Calculated properties

clean Ta(110) surface after uptake of 6.5 O atoms/nm², surface area of 0.92 nm² per cell by r²SCAN+rVV10 → q_O from Bader charge analysis, averaged over added O with 3 Ta in the first coordination shell -1.26 e, average O-Ta distance for added O with 3 bonded Ta neighbors 2.039 angstrom
restructured, hydroxylated tetragonal-phase SrTiO3(001) slab, SrO-terminated, with OH bridging pairs of Sr and lattice OH, 6.6 OH per square nanometre swapped for Br, surface area of 1.21 nm² per cell by r²SCAN+rVV10 (remark: a rebuilt layer, which a real surface needn't reach) → q_Br from Bader charge analysis, averaged over added Br with 2 Sr in the first coordination shell -0.78 e, average Br-Sr distance for added Br with 2 bonded Sr neighbors 2.955 angstrom
clean Pd(111) surface after uptake of 11.4 Br atoms/nm², surface area of 0.79 nm² per cell by r²SCAN+rVV10 (remark: a rebuilt layer, which a real surface needn't reach; its electronic state is in doubt; r2SCAN+rVV10's magnetism here may be an artefact) → average Bader partial charge on added Br with 2-fold Pd coordination and at least one bonded Pd more than 0.6 Å above it -0.27 e, mean bond length d_Br–Pd of an added Br atom bound to 2 Pd with at least one of them over 0.6 Å higher than itself 2.495 angstrom
Si(100)-p(2×2) + 13.5 S/nm², adsorbed on the bare buckled-dimer surface, surface area of 1.18 nm² per cell by r²SCAN+rVV10 (remark: a rebuilt layer, which a real surface needn't reach) → q_S from Bader charge analysis, averaged over added S with 2 Si in the first coordination shell -1.33 e, average S-Si distance for added S with 2 bonded Si neighbors 2.156 angstrom
amorphous Si2N2O with 1.7 NH2, 3.4 OH and 3.4 NH per nm², after adsorbing 6.8 HF per nm², 1.18 nm² cell by r²SCAN+rVV10 (remark: a rebuilt layer, which a real surface needn't reach; one patch of a glass that a learned potential made; the starting surface has a lower form) → q_F from Bader charge analysis, averaged over added F with 1 Si in the first coordination shell -0.87 e, average F-Si distance for added F with 1 bonded Si neighbors 1.585 angstrom
clean Ru(10-10) surface after uptake of 13.1 I atoms/nm², surface area of 0.92 nm² per cell by r²SCAN+rVV10 (remark: a rebuilt layer, which a real surface needn't reach; its electronic state is in doubt; r2SCAN+rVV10's magnetism here may be an artefact) → q_I from Bader charge analysis, averaged over added I with 3 Ru in the first coordination shell -0.06 e, average I-Ru distance for added I with 3 bonded Ru neighbors 2.701 angstrom
AlN(10-10) with one OH on each top Al and one H on each top N, after 1.1 OH per nm² are replaced by Br, surface area of 0.93 nm² per cell by r²SCAN+rVV10 (remark: the starting surface has a lower form) → q_Br from Bader charge analysis, averaged over added Br with 1 Al in the first coordination shell -0.80 e, average Br-Al distance for added Br with 1 bonded Al neighbors 2.325 angstrom
initially bare Si-Co-Si-trilayer-terminated CoSi2(111) after adsorption of 8.2 O per nm², surface area of 1.10 nm² per cell by r²SCAN+rVV10 (remark: a rebuilt layer, which a real surface needn't reach) → q_O from Bader charge analysis, averaged over added O with 2 Si in the first coordination shell -1.67 e, average O-Si distance for added O with 2 bonded Si neighbors 1.656 angstrom
Y2O3(111) (bixbyite phase, fluorinated, 3.1 μ-F/nm²) + 4.1 adsorbed HF/nm², surface area of 1.94 nm² per cell by r²SCAN+rVV10 (remark: a rebuilt layer, which a real surface needn't reach) → q_F from Bader charge analysis, averaged over added F with 3 Y in the first coordination shell -0.85 e, average F-Y distance for added F with 3 bonded Y neighbors 2.362 angstrom
clean Nb(110) surface after uptake of 19.6 O atoms/nm², surface area of 0.92 nm² per cell by r²SCAN+rVV10 (remark: a rebuilt layer, which a real surface needn't reach) → average Bader partial charge on added O with 5-fold Nb coordination and at least one bonded Nb more than 0.6 Å above it -1.33 e, mean bond length d_O–Nb of an added O atom bound to 5 Nb with at least one of them over 0.6 Å higher than itself 2.146 angstrom
a rearranged form of fluorinated hexagonal La2O3(0001), with F, after replacing 1.7 O per nm² by 2 F each, 1.20 nm² cell by r²SCAN+rVV10 → average Bader partial charge on added F with 4-fold La coordination and at least one bonded La more than 0.6 Å above it -0.81 e, mean bond length d_F–La of an added F atom bound to 4 La with at least one of them over 0.6 Å higher than itself 2.550 angstrom
clean Mo(100) surface after uptake of 10.1 H atoms/nm², surface area of 0.79 nm² per cell by r²SCAN+rVV10 (remark: r2SCAN+rVV10's magnetism here may be an artefact) → q_H from Bader charge analysis, averaged over added H with 2 Mo in the first coordination shell -0.44 e, average H-Mo distance for added H with 2 bonded Mo neighbors 1.881 angstrom
GaN(0001) with 75% of the surface Ga atoms terminated by NH2 and 25% by NH3, after adsorption of 1.0 HF/nm², surface area of 1.05 nm² per cell by r²SCAN+rVV10 (remark: the polar slab has an unscreened field) → q_H from Bader charge analysis, averaged over added H with 1 N in the first coordination shell 0.36 e, average H-N distance for added H with 1 bonded N neighbors 1.013 angstrom
initially pristine α-Al2O3(1-102) with HF adsorbed at 1.6 nm⁻², surface area of 1.22 nm² per cell by r²SCAN+rVV10 → q_F from Bader charge analysis, averaged over added F with 1 Al in the first coordination shell -0.88 e, average F-Al distance for added F with 1 bonded Al neighbors 1.718 angstrom
α-quartz SiO2(10-10) with 7.6 vicinal silanols per nm², after adsorbing 6.1 HF per nm², surface area of 1.31 nm² per cell by r²SCAN+rVV10 → q_F from Bader charge analysis, averaged over added F with 1 Si in the first coordination shell -0.87 e, average F-Si distance for added F with 1 bonded Si neighbors 1.579 angstrom
H-terminated diamond(100)-(2×1), one H per dimer atom, at an adsorbed HF density of 3.0 per nm², surface area of 1.01 nm² per cell by r²SCAN+rVV10 (remark: a rebuilt layer, which a real surface needn't reach) → q_F from Bader charge analysis, averaged over added F with 1 H in the first coordination shell -0.77 e, average F-H distance for added F with 1 bonded H neighbors 0.946 angstrom